First-principles data

PrNi2 [Fd-3m] by r2SCAN, from the Fermi surface → mean plasma frequency 3.43 eV
LiAuAl2 [Fm-3m] by r2SCAN, from the Fermi surface → mean plasma frequency 4.75 eV
KBaBiNbO6 [F-43m] by r2SCAN, from the Fermi surface → mean plasma frequency 3.00 eV
Hf4TiAl3C7 [P3m1] by r2SCAN, from the Fermi surface → mean plasma frequency 2.90 eV
CoTiSe [R3m] by r2SCAN, from the Fermi surface → mean plasma frequency 1.09 eV
Ba3As [C2/m] by r2SCAN+rVV10, from the Fermi surface → mean plasma frequency 0.50 eV
tantalum trifluoride (TaF3) [Pm-3m] by r2SCAN+rVV10, from the Fermi surface → mean plasma frequency 2.91 eV
hafnium silicon telluride (HfSiTe) [P4/nmm] by r2SCAN+rVV10, from the Fermi surface → mean plasma frequency 3.68 eV